DFT results

The (110) face of intermetallic Mg<sub>3</sub>ZnAl (space group C2/m) (film 8.3 angstroms in thickness) was studied in LDA, where its work function equals 3.60 eV.
Within GGA-PBEsol, the (11-20) surface of Y2Ni2Te (space group P-6m2) (6.0 Å film) is found to have a work function of 3.76 eV.
Within PET-OMAD-S (machine-learned potential), the cadmium gallium phosphide Cd<sub>4</sub>GaP<sub>7</sub> (space group P1) (dopants close together) is found to have an interaction energy of the pair (negative for attraction) of 0.268 eV.
The (001) face of gamma-lithium iron(III) oxide (space group I4<sub>1</sub>/amd) (film 8.1 angstroms in thickness) was studied in GGA-PBEsol, where its density of states within about 0.2 eV of the Fermi level equals 0.486 states/eV per atom, its spin polarisation near the Fermi level equals -48.66 % and its largest spin moment on one atom equals 3.498 μB.
The (110) face of intermetallic LaRhAl<sub>2</sub> (space group Cmcm) (film 11.8 angstroms in thickness) was studied in r²SCAN, where its work function equals 4.33 eV.
Neutral Cu in an interstitial position (Cu<sub>i</sub>) in GaAl<sub>3</sub>B<sub>2</sub>P<sub>6</sub> (space group C2) (36-atom supercell, referenced to the pure elements) was studied in LDA (remark: doubtful: it includes the strain energy of another functional's geometry), where its formation energy equals 1.67 eV.
Cr replacing Ti (CrTi) (site 1 of 2) in Ti<sub>4</sub>NbC<sub>3</sub>N<sub>2</sub> (space group R-3m) (1/16 substitution) was studied in r²SCAN, where its lattice constant a equals 3.053 Å, its lattice constant c equals 37.43 Å, its mean distance from the doped site to its 6 nearest neighbours equals 2.143 Å and its change in volume per atom equals -0.375 %.
A neutral Y-on-Pt antisite in CaYPt2 (space group P4/mmm) (32-atom cell) was studied in GGA-PBEsol, where its density of states within about 0.4 eV of the Fermi level equals 0.491 states/eV per atom.
Within MACE-MPA-0 (machine-learned potential), the scandium tungsten nitride ScWN<sub>3</sub> (space group P2<sub>1</sub>/m) is found to have a lowest optical phonon at the zone centre (negative if imaginary) of 67.04 cm⁻¹.
HfScGe<sub>2</sub>Sb<sub>2</sub> (space group Imma) was studied in SCAN, where its density of states within about 0.4 eV of the Fermi level equals 0.423 states/eV per atom.
Cd<sub>4</sub>STe<sub>3</sub> (space group Amm2) was studied in r2SCANh, where its calculated widest gap near the Fermi level equals 1.147 eV and its calculated gap between filled and empty levels equals 1.147 eV.
Within HSE, TaRu6Al5 (space group Cmmm) is found to have a density of states within about 0.4 eV of the Fermi level of 0.486 states/eV per atom.
Within HISS, the (010) surface of monoclinic Ga2SSeTe (space group No. 8) (thickness t = 3.9 Å) is found to have a calculated band gap of 3.23 eV.
the strontium calcium phosphide SrCa<sub>2</sub>P<sub>2</sub> (space group P-3m1) was studied in r²SCAN, where its bulk modulus equals 44 GPa.
Within HSE, the (100) face of intermetallic NbRhNi (space group Amm2) (film 5.8 angstroms in thickness) is found to have a calculated band gap of 0.00 eV.
Pt<sub>4</sub>I<sub>3</sub>Br<sub>9</sub> (space group P1) was studied in r²SCAN, where its volume equals 29.8 Å³/atom.
Si replacing Ge (SiGe) in manganese copper germanide Mn<sub>3</sub>Cu<sub>4</sub>Ge<sub>2</sub> (space group P-62m) (1/6 substitution) was studied in PBEsol+DMFT, where its largest lasting moment of a d shell in the paramagnet equals 2.942 μB and its largest instantaneous moment of a d shell equals 3.225 μB.
Within rev-vdW-DF2, W replacing Ta (WTa) in a sheet of TaMoS<sub>2</sub>Te<sub>2</sub> (1/6 substitution) is found to have a density of states within about 0.4 eV of the Fermi level of 0.545 states/eV per atom.
Within PET-OMat-S (machine-learned potential), the gold tin antimonide AuSnSb<sub>2</sub> (space group Cmmm) is found to have a formation energy of -0.04 eV/atom.
The (001) face of titanium niobium germanide Ti<sub>2</sub>NbGe<sub>6</sub> (space group C222) (film 13.5 angstroms in thickness) was studied in vdW-DF2, where its work function equals 4.11 eV.
A neutral vacancy on the Pt sublattice (VPt) in intermetallic PtPd<sub>9</sub>Zn<sub>2</sub> (space group P4/mmm) (48-atom supercell, referenced to the pure elements) was studied in PET-OMAD-S (machine-learned potential), where its formation energy equals 1.45 eV.
Ir4SbAs3S4 (space group R3) was studied in LDA, where its hole mass (harmonic mean over directions) equals 0.519 m_e.
SrY4In5 (space group P4/mmm) was studied in MACE-MPA-0 (machine-learned potential), where its formation energy equals -0.49 eV/atom.
Within HSE12s, the (10-10) surface of MoPd2Au2 (space group P-3m1) (4.8 Å film) is found to have a density of states within about 0.2 eV of the Fermi level of 0.341 states/eV per atom.